* PdNi₃ in P4/mmm, no. 123, uniaxial [110] strain of -1.2%: AM05 density of states N(E) averaged over approximately EF ± 0.2 eV 1.813 states/eV per atom, spin polarization near the Fermi level -78.45 %, largest atomic spin magnetic moment 0.707 Bohr magnetons
* CaZn5 in P6/mmm: rSCAN density of states N(E) averaged over approximately EF ± 0.2 eV 0.311 states/eV per atom
* D022 TiAl₃: DFT (r2SCAN) density of states N(E) averaged over approximately EF ± 0.2 eV 0.407 states/eV per atom, GH 96.92 GPa, Young's modulus E in the Hill approximation 227.2 GPa, elastic stiffness c11 209.5 GPa, elastic stiffness c12 92.26 GPa, elastic stiffness c13 49.96 GPa [experiment: shear modulus = 93 GPa (tI8, polycrystal, average of single-crystal constants), Young's modulus = 216 GPa (DO_22, 298 K), C11 = 217.7 GPa (tetragonal, single crystal), C12 = 57.7 GPa (tetragonal, single crystal), C13 = 45.5 GPa (tetragonal, single crystal)]
* PtFe3SiS2 in R-3m, on the lattice of PtCo3SiS2: DFT (PBEsol) density of states N(E) averaged over approximately EF ± 0.2 eV 1.015 states/eV per atom, spin polarization near the Fermi level -18.87 %, largest atomic spin magnetic moment 1.695 Bohr magnetons
* Ni₂PI in Cm, no. 8, biaxially strained by +3.6% in the (001) plane: PW91 density of states N(E) averaged over approximately EF ± 0.2 eV 0.699 states/eV per atom
* Fe₄Co₃Pt in P4/mmm, no. 123, +2% biaxial strain parallel to (100), zero out-of-plane strain: DFT (PBE) density of states N(E) averaged over approximately EF ± 0.2 eV 0.995 states/eV per atom, spin polarization near the Fermi level -68.89 %, largest atomic spin magnetic moment 2.866 Bohr magnetons, E_strained − E_unstrained 11.31 meV/atom, mean biaxial stress (tension positive) 7.255 GPa
* BaSrCr2O6 in Fm-3m, on the lattice of BaSrMo2O6: DFT (PBEsol) density of states N(E) averaged over approximately EF ± 0.2 eV 0.782 states/eV per atom, spin polarization near the Fermi level 99.92 %, largest atomic spin magnetic moment 1.936 Bohr magnetons
* ZrSeTe, sheet, -1% in-plane biaxial strain: DFT (LDA) density of states N(E) averaged over approximately EF ± 0.2 eV 0.285 states/eV per atom, E_strained − E_unstrained 1.823 meV/atom, mean normal membrane stress (tension positive) -0.614 N/m
* Li₂HgBi in F4̄3m, no. 216: WC density of states N(E) averaged over approximately EF ± 0.2 eV 0.596 states/eV per atom, avg. Fermi velocity vF 5.115 10⁵ m/s
* MoIr in P3̄m1, no. 164: SCAN density of states N(E) averaged over approximately EF ± 0.2 eV 0.723 states/eV per atom, avg. Fermi velocity vF 5.083 10⁵ m/s
* AgAl in R3̄m, no. 166, biaxially strained by +1.2% in the (0001) plane: rSCAN density of states N(E) averaged over approximately EF ± 0.2 eV 0.309 states/eV per atom, avg. Fermi velocity vF 10.72 10⁵ m/s
* BaHfGe₂Cl in Cc, no. 9, uniaxial [100] strain of +2.4%: DFT (PBE) density of states N(E) averaged over approximately EF ± 0.2 eV 0.349 states/eV per atom, E_strained − E_unstrained 2.058 meV/atom, axial stress under uniaxial loading (tensile positive) 1.048 GPa
* InAlO₃ in Pm3̄m, no. 221: AM05 density of states N(E) averaged over approximately EF ± 0.2 eV 0.231 states/eV per atom
* NbWS₂Se₂ in P3m1, no. 156, biaxially strained by +2% in the (0001) plane: DFT (r2SCAN) density of states N(E) averaged over approximately EF ± 0.2 eV 0.468 states/eV per atom
* cubic Laves phase CaPt₂: RPBE density of states N(E) averaged over approximately EF ± 0.2 eV 0.701 states/eV per atom
* MoB₂ in P6₃/mmc, no. 194: DFT (PBE) density of states N(E) averaged over approximately EF ± 0.2 eV 0.209 states/eV per atom
* IrPtGe₂ in Pmn2₁, no. 31, at 9 GPa: DFT (r2SCAN) density of states N(E) averaged over approximately EF ± 0.2 eV 0.130 states/eV per atom
* NaPt₃C in P6/mmm, no. 191: WC density of states N(E) averaged over approximately EF ± 0.2 eV 0.203 states/eV per atom
* AuCuSn2 in P-3m1, -0.75% uniaxial strain along [1-100]: DFT (LDA) (remark: doubtful: the k-mesh, or the interpolation on it, may be too coarse) density of states N(E) averaged over approximately EF ± 0.2 eV 0.343 states/eV per atom, avg. Fermi velocity vF 10.95 10⁵ m/s
* MoNbSe4 in P-6m2, at 2 GPa: PBE+D3(BJ) density of states N(E) averaged over approximately EF ± 0.2 eV 0.455 states/eV per atom
* HfTa in R3̄m, no. 166, using the TiTa cell parameters: DFT (LDA) density of states N(E) averaged over approximately EF ± 0.2 eV 1.216 states/eV per atom, avg. Fermi velocity vF 5.787 10⁵ m/s
* PdPtNi₂O₄ in C2/m, no. 12, biaxially strained by -1.2% in the (100) plane: DFT (PBE) density of states N(E) averaged over approximately EF ± 0.2 eV 0.658 states/eV per atom
* PbTaCSn in P3m1, no. 156: DFT (PBE) density of states N(E) averaged over approximately EF ± 0.2 eV 0.640 states/eV per atom
* InAuAl₂P₄ in Pmm2, no. 25: DFT (r2SCAN) density of states N(E) averaged over approximately EF ± 0.2 eV 0.340 states/eV per atom
* Si7C in Amm2: DFT (LDA) density of states N(E) averaged over approximately EF ± 0.2 eV 0.088 states/eV per atom
* TaNb₂C₃ in P3̄m1, no. 164, uniaxial [0001] strain of +1.2%: DFT (LDA) density of states N(E) averaged over approximately EF ± 0.2 eV 0.340 states/eV per atom
* KSnS₂ in R3̄m, no. 166: DFT (PBEsol) density of states N(E) averaged over approximately EF ± 0.2 eV 0.749 states/eV per atom, avg. Fermi velocity vF 2.532 10⁵ m/s
* PdAg3Cu2Sn2 in Pm, -0.5% biaxial strain in the (100) plane: DFT (PBEsol) density of states N(E) averaged over approximately EF ± 0.2 eV 0.303 states/eV per atom, E_strained − E_unstrained 0.465 meV/atom, mean biaxial stress (tension positive) -0.750 GPa
* LiGaGe in P6₃mc, no. 186, biaxially strained by +1% in the (0001) plane: PBE+D3(BJ) (remark: doubtful) density of states N(E) averaged over approximately EF ± 0.2 eV 0.092 states/eV per atom
* AuAl in Cmmm: DFT (PBEsol) density of states N(E) averaged over approximately EF ± 0.2 eV 0.221 states/eV per atom, avg. Fermi velocity vF 12.17 10⁵ m/s
* rhombohedral Sb in R-3m, +1% uniaxial strain along [11-20], other dimensions held: PBEsol+SOC (remark: doubtful) density of states N(E) averaged over approximately EF ± 0.2 eV 0.079 states/eV per atom
* NbSe₂, sheet, +1% uniaxial strain along the shortest lattice vector: SCAN density of states N(E) averaged over approximately EF ± 0.2 eV 0.891 states/eV per atom